Simulation summary

Calculations on C on Al's site at the threading edge (a-type) dislocation in AlN [P63mc] (Burgers vector 1/3⟨11-20⟩, line along [0001], glide plane (1-100), core structure: 4 ring, one defect per 10.0 Å of line) with r²SCAN (remark: not checked against measurements) yield a charge transition level ε(+1/0) at the dislocation core, relative to the bulk VBM of 2.91 eV, a +1/0 charge-state transition energy in the bulk crystal, away from the dislocation, referenced to the bulk valence band edge of 3.25 eV and a 0/-1 charge-state transition energy in the bulk crystal, away from the dislocation, referenced to the bulk valence band edge of 3.44 eV. Calculations on substitutional O on the P site at the P-core 30° Shockley partial in indium monophosphide (InP) [F$\bar{4}$3m] (Burgers vector 1/6⟨112⟩, line along ⟨110⟩, glide plane (111), core structure: glide set, with its core atoms paired along the line, one defect per 16.7 Å of line) with r²SCAN (remark: not checked against measurements) yield a +1/0 charge-state transition energy in the bulk crystal, away from the dislocation, referenced to the bulk valence band edge of 0.87 eV. With r²SCAN, we obtain for C-site N at a perfect (undissociated) screw dislocation in carborundum (SiC) [F$\bar{4}$3m] (Burgers vector 1/2⟨110⟩, line along ⟨110⟩, core structure: glide set, reconstructed with a double period, one defect per 12.3 Å of line) (remark: not checked against measurements) a charge transition level ε(+1/0) at the dislocation core, relative to the bulk VBM of 0.81 eV. With r²SCAN, we obtain for Cu_i at the 30° Al-core Shockley partial in aluminium arsenide (AlAs) [F$\bar{4}$3m] (Burgers vector 1/6⟨112⟩, line along ⟨110⟩, glide plane (111), core structure: glide set, with its core atoms paired along the line, one defect per 16.1 Å of line) (remark: not checked against measurements) a +1/-1 charge-state transition energy in the bulk crystal, away from the dislocation, referenced to the bulk valence band edge of 1.80 eV. With r²SCAN, we obtain for Fe on B's site at the As core of the 90° Shockley partial in BAs [F-43m] (Burgers vector 1/6⟨112⟩, line along ⟨110⟩, glide plane (111), core structure: glide set, with the double-period reconstruction, one defect per 13.5 Å of line) (remark: not checked against measurements; an electronic state is unsure) a +1/0 charge-state transition energy in the bulk crystal, away from the dislocation, referenced to the bulk valence band edge of 0.34 eV, a 0/-1 charge-state transition energy in the bulk crystal, away from the dislocation, referenced to the bulk valence band edge of 0.47 eV and a -1/-2 charge-state transition energy in the bulk crystal, away from the dislocation, referenced to the bulk valence band edge of 1.37 eV. With r²SCAN, we obtain for V_Zn at an (a+c)-type threading dislocation in zinc monoxide (ZnO) [P6$_{3}$mc] (b = 1/3⟨11-23⟩, line direction [0001], slip plane (1$\bar{1}$00), lowest-energy core found, one defect every 10.4 Å along the line) (remark: not checked against measurements) a charge transition level ε(0/-1) at the dislocation core, relative to the bulk VBM of 0.54 eV, a charge transition level ε(-1/-2) at the dislocation core, relative to the bulk VBM of 0.80 eV, a 0/-1 charge-state transition energy in the bulk crystal, away from the dislocation, referenced to the bulk valence band edge of 0.21 eV and a -1/-2 charge-state transition energy in the bulk crystal, away from the dislocation, referenced to the bulk valence band edge of 0.54 eV.